| formula | system | method | remark | result |
|---|---|---|---|---|
| a-SiO2 with an OH site density of 4.1 sites/nm² | reaction O-H* + MoO2Cl2 → O-MoO2Cl* + HCl at a full inhibitor layer of CF3COOH (bound by CF3COOH + OH* → C2O2F3* + H2O; 3.4 per nm²), supercell area 1.45 nm², p_gas = 10 Pa | transition-state theory on rev-vdW-DF2//r2SCAN+rVV10 | not checked against measurements; one patch of a glass that a learned potential made; the slab has a lower form; with estimated vibrations | Arrhenius activation energy at 400 °C, relative to the adsorbed state 1.37 eV; log10 of the forward rate constant from the adsorbed state (s⁻¹) at 400 °C 1.3; log kb (base 10, backward reaction, s⁻¹) at 400 °C 8.8; log10 γ (γ = reaction probability per collision) at 400 °C -13.6 |
| amorphous In-Ga-Zn-O (In:Ga:Zn = 1:2:1) | O atom (of a hydroxyl; neighbours Ga at 1.90 Å (which has 4 O), Ga at 1.97 Å (5 O); H at 0.971 Å; 0.97 Å from the defect) at interstitial H (charge +1; as a hydroxyl; nearest metals Ga at 2.4 Å, Ga at 2.4 Å, Zn at 2.4 Å, Ga at 2.7 Å and Zn at 2.8 Å) | r²SCAN | not checked against measurements; a learned potential made the glass; without the cell's charged background, about 0.2 eV higher per unit of positive charge; with the core hole its sign may differ | initial-state O 1s binding energy relative to the average for oxygen in the defect-free film 1.26 eV; initial-state O 1s core-level binding energy shift relative to the same atom in the defect-free structure 1.40 eV |